elementary step MoOCl4* → MoCl4* + O* on B-covered Mo(321) with 16.2 preadsorbed B atoms per nm², 1.11 nm² cell by harmonic transition-state theory on optB88-vdW//rev-vdW-DF2 (remark: the same calculation in rev-vdW-DF2 missed its lab check on clean surfaces' barriers; the search may have missed a lower arrangement of the layer; the barrier may be far too high, as the top wasn't joined to the reactant; no saddle, as the path falls straight to the products; may be too fast, as any rise to the separated fragments isn't counted) → log10 of the reactive uptake coefficient per gas-surface collision at T = 300 °C 0.0
reaction Ru(PhEt)(chd)* → Ru(PhEt)* + chd* on Ru(10-15) precovered with 5.9 NH per nm², 1.69 nm² cell, PhEt: ethylbenzene, chd: 1,3-cyclohexadiene by harmonic transition-state theory on optB88-vdW//rev-vdW-DF2 (remark: the same calculation in rev-vdW-DF2 missed its lab check on clean surfaces' barriers; the layer rearranges into a higher form than its reference, and a lower one may exist; the search may have missed a lower arrangement of the layer; no saddle, as the path falls straight to the products; may be too fast, as any rise to the separated fragments isn't counted) → decadic logarithm of the reactive sticking coefficient at 300 °C in the absence of blocking by the layer 0.0
elementary step Rh(acac)(CO)2* → Rh(CO)2* + acac* on Rh(211) predosed with Al to 5.6 per nm², 1.78 nm² cell, acac: acetylacetonate by harmonic transition-state theory on rev-vdW-DF2 (remark: this method missed its lab check on clean surfaces' barriers; the barrier may be too high, as the path starts above the reactants' lowest state; may be too fast, as any rise to the separated fragments isn't counted; further bonds break past the saddle) → log10 of the reactive uptake coefficient per gas-surface collision at T = 300 °C 0.0
reaction Ir(EtCp)(cod)* → Ir(cyclo[C(CHCH3)CHCHCHCH])(cod)* + H* on Ir(211) precovered with 5.5 H per nm², 1.82 nm² cell, cod: 1,5-cyclooctadiene by harmonic transition-state theory on r2SCAN+rVV10//rev-vdW-DF2 (remark: the same calculation in rev-vdW-DF2 missed its lab check on clean surfaces' barriers; any barrier to entering the layer is left out; may be too fast, as any rise to the separated fragments isn't counted) → decadic logarithm of the reactive sticking coefficient at 300 °C in the absence of blocking by the layer 0.0